DFT results

| compound | symmetry | method | result |
|---|---|---|---|
| double perovskite Ba2MnMoO6 | Fm-3m | r2SCAN+U | computed Kane parameter E$_{p}$ for the transition across the lowest direct bandgap 0.00 eV; computed offset of the absorption edge above E$_{g}$ 0.30 eV; Δn at 589 nm 0.074; optical constant n at 589 nm 2.50 |
| Sc$_{2}$SnTe$_{4}$ | Pnma | TASK | computed min. direct gap minus E$_{g}$ (TASK mGGA) 0.21 eV |
| CdRuO$_{4}$ | P-1 | DFT-r2SCAN | magnetic moment per atom 0.00 Bohr magnetons per atom |
| GaGe$_{2}$Bi | I-42d | DFT-HSE06 | computed energy gap 0.00 eV |